When monoclinic Ca5N4SeSr3 (Cm) is calculated with GGA-PBEsol, the Debye temperature Θ_D from the average sound velocity is 262.2 K.
When Sc3Ga (I4/mmm) is calculated with GGA-PBEsol (remark: without LO-TO splitting), the highest Γ-point phonon frequency is 279 cm^-1.
When tetragonal AgCuSe4SiZn (I-4) (-1% biaxial strain in the (100) plane) is calculated with PET-MAD-S 1.6 (machine-learned potential) (remark: without LO-TO splitting), the highest Γ-point phonon frequency is 391 cm^-1.
When orthorhombic BrCl3PdTl2 (Amm2) (+1.6% uniaxial strain along [001]) is calculated with GGA-PBEsol, the calculated E_gap is 0.68 eV.
When tetragonal CoSrZn6 (P4/mmm) is calculated with PET-OMat-S (machine-learned potential), the bulk modulus B_0 is 58 GPa.
We ran GGA-PBEsol on tetragonal CuLa2LiO2S2 (P-4m2) (-1.6% biaxial strain in the (100) plane) and found that its calculated E_gap is 1.95 eV.
When B7P2Bi3Sb2 (R3m) is calculated with r2SCAN+D3(BJ)-ATM, the atomic volume is 17.1 Å^3/atom.
When monoclinic Al2Ga4N4PSb (Cm) (+1.5% biaxial strain in the (100) plane) is calculated with r²SCAN, the N(E) within ~0.4 eV of E_F is 0.081 states/eV per atom, the elastic strain energy is 6.144 meV/atom and the average in-plane stress (σ_xx + σ_yy)/2 (tensile > 0) is 4.337 GPa.
When rhombohedral ordered InP0.5Sb0.5 (R3m) is calculated with MACE-MPA-0+D3(BJ) (machine-learned potential), the bulk modulus B_0 is 53 GPa.
We ran r²SCAN on orthorhombic AgBiSe (Pnma) and found that its ρ is 7.087 g cm⁻³, its mean nearest-neighbour (NN) spacing is 2.642 Å, its lattice parameter a is 12.72 Å, its unit cell dimension b is 4.513 Å, its c lattice constant is 6.462 Å and its ⟨d⟩ from the Bi site to its 4 NNs is 2.962 Å.
When cubic Cu3GeN (Pm-3m) is calculated with PET-MAD-S 1.6 (machine-learned potential), the formation energy per atom is 0.41 eV per atom.
When tetragonal AuGaScTi (P4mm) (on the lattice of ScTiIrGa) is calculated with HSE12, the N(E) within ~0.2 eV of E_F is 0.486 states/eV per atom and the average Fermi velocity is 4.607 10⁵ m/s.